Cu atom dissolved interstitially in amorphous Ta2O5, charge q = +2, average of all cells
functional: PBEsol on r2SCAN geometries
remark: not checked against measurements; a learned potential made the glass
Em for migration 10 Å away from the lowest-energy site: 1.45 eV

electron-attachment-induced cleavage of vapor-phase MoOCl(OH) into neutral MoO(OH) and the atomic chlorine anion
functional: PBE0-D3(BJ)//ωB97X-D3(BJ)
remark: not checked against measurements
0 K thermochemical threshold energy: 0.78 eV